Simulation summary

We ran HSE06 on N on O's site next to a vacancy of Zn in wurtzite ZnO (P63mc) (charge +1, spin 1, about C1 symmetry, nucleus: Zn with 3 O at 1.92 to 1.94 Å and 1 N at 2.16 Å, 2.16 Å from the atom with the most spin) (remark: the isotropic part lacks core polarization) and found that its ⁶⁷Zn Fermi contact parameter a is 16.3 MHz and its axial hyperfine parameter b(⁶⁷Zn) (where A∥ = a + 2b) is 3.10 MHz.
When a nearest-neighbor V_O–V_Ga pair in InGaZnO4 (#10) (Ga and Zn ordered in rows, charge 0, spin 1/2, on the O site with 2 Ga and 2 Zn at a mean 1.99 Å, about C1 symmetry, nucleus: Zn with 4 O at 1.96 to 1.99 Å, 1.99 Å from the atom with the most spin) is calculated with r2SCAN on HSE06 geometries (remark: the isotropic part lacks core polarization), the ⁶⁷Zn Fermi contact parameter a is -17.5 MHz and the axial hyperfine parameter b(⁶⁷Zn) (where A∥ = a + 2b) is -2.14 MHz.